First-principles data

crystal  symmetry  theory  remark  highest phonon wavenumber at q = 0 (without LO–TO splitting) [cm^-1]
Nb<sub>3</sub>Hg intermetallic  Pm-3n  GGA-PBEsol  without LO-TO splitting  208